Computed values

With GGA-PBE, we obtain for GeO16Si6Sn (C2, no. 5) a CBM effective mass of 0.87 m₀.

Calculations on Cd2HgS2Se (P3m1, no. 156) with HSE yield a calculated widest band gap in the vicinity of the Fermi level of 1.012 eV and a calculated HOMO-LUMO gap of 1.012 eV.

With GGA-PBEsol, we obtain for Fe substituting for Ni in β1-NiZn (6.25% Fe) an a of 2.671 Å, a lattice parameter c of 3.235 Å, an average distance from the impurity site to the 12 nearest atoms of 2.554 Å and a relative change in mean atomic volume of 0.351 %.

Calculations on a nanosheet of Mo2S6W with HSEsol yield an EA of 4.2 eV.

Calculations on L12 Ni3Pt with r²SCAN yield a near-Fermi-level density of states (DOS, window half-width ≈ 0.4 eV) of 1.153 states/eV per atom, a spin polarization near the Fermi level of -69.99 % and a highest spin moment of any atom of 0.804 μ_B.

With LDA, we obtain for the (010) surface of AsFe2S2Sb (Pc, no. 7) (11.6 Å film) (remark: doubtful) a calculated direct band gap of 0.315 eV.

Calculations on Ga substituting for Ge in GePt2Si (Pmc2_1, no. 26) (1 in 8) with LDA yield a near-Fermi-level density of states (DOS, window half-width ≈ 0.4 eV) of 0.244 states/eV per atom.

Calculations on the (11-20) surface of hcp Ag (P6_3/mmc, no. 194) (5.7 Å film) with SCC-DFTB (tight binding) yield a near-Fermi-level density of states (DOS, window half-width ≈ 0.2 eV) of 0.296 states/eV per atom.

With r²SCAN, we obtain for Sn4S3Se3Te2 (Pm) a near-Fermi-level density of states (DOS, window half-width ≈ 0.4 eV) of 0.140 states/eV per atom.

With r²SCAN+rVV10, we obtain for a nanosheet of ClNZr (R-3m, no. 166) (1 layer) a CBM effective mass of 0.54 m₀.

Calculations on CdRh2Sn (Fm-3m, no. 225) with GGA-PBEsol yield a near-Fermi-level density of states (DOS, window half-width ≈ 0.2 eV) of 0.615 states/eV per atom and an average band velocity magnitude at EF of 3.794 10⁵ m/s.

Calculations on a neutral O vacancy in Bi2O2S (Fmmm) (25-atom cell, from the pure elements) with GGA-PBE yield a ΔEf of 3.3 eV.

Calculations on a neutral Te vacancy (next to 3 Sb) in GeSb2Te4 (R3m, no. 160) (28-atom cell) with rev-vdW-DF2 yield an average outward displacement of the defect's nearest neighbors of -0.112 Å and a largest displacement magnitude among host-lattice atoms of 0.177 Å.

Calculations on P substituting for C (site 2 of 2) in CHf (P6_3mc, no. 186) (1 in 16) with GGA-PBE yield an a of 3.713 Å, a lattice parameter c of 10.85 Å, an average distance from the impurity site to the 4 nearest atoms of 2.468 Å and a relative change in mean atomic volume of 2.574 %.

Calculations on Hg2K3Sb3Zn (R32, no. 155) with GGA-PBE yield a ΔHf of -0.4 eV per atom.

With LDA, we obtain for Fe substituting for Mo (next to 6 Te) in Mo2SeTe3 (P3m1, no. 156) (under -2.25% of biaxial strain in the (0001) plane, 1 in 8) (remark: doubtful) a total magnetic moment per cell of 2 μ_B.